Simulation summary

| compound | space group | case | theory | bulk modulus K [GPa] |
|---|---|---|---|---|
| Sn2Hg2SeTe3 | Cmmm | - | PET-OMAD-S (machine-learned potential) | 49 |
| Hf2Ga2C | R-3m | - | GGA-PBEsol | 122 |
| Pr2SeH4 | R-3m | - | MACE-MPA-0 (machine-learned potential) | 74 |
| TiAg | Pm-3m | - | MACE-MPA-0 (machine-learned potential) | 102 |
| TaMnNiRh | I-4m2 | - | PET-OMat-S (machine-learned potential) | 170 |
| Hf2Pd3Au4 | C2/m | - | GGA-PBEsol | 189 |
| CaLa2RhO6 | R-3 | - | GGA-PBEsol | 122 |
| CdHg2ZnTe4 | P-4m2 | - | HSE06 | 42 |
| MgCu2SnTe4 | I-42m | - | WC | 53 |
| PbVO3 | Pnma | on the lattice of CaVO3 | GGA-PBEsol | 294 |
| TaCu3Al | Cmcm | - | r²SCAN | 174 |
| Ta2Mo5 | R-3m | - | PET-OMat-S (machine-learned potential) | 237 |
| Cu6PbWSe8 | F-43m | - | PET-OMAD-S (machine-learned potential) | 51 |
| Ta2MoOs | Fm-3m | in the Ta2MoFe lattice | MACE-MPA-0 (machine-learned potential) | 433 |
| LiGaSe2 | Ibam | - | PET-OMat-S+D3(BJ) (machine-learned potential) | 27 |
| Zn4SSeTe2 | P-4m2 | - | Stillinger-Weber (force field) | 82 |